Calculated properties

amorphous InGaZnO4 of low density (5.53 g/cm³), In atom (bonded to 6 O at 2.07 to 2.25 Å), defect-free, quenched sample 5
functional: HSE06 on r²SCAN geometries
remark: such values missed their lab check, which had only other elements; a learned potential made the glass; the sign means little, as η is near 1
C_Q(¹¹⁵In): -163 MHz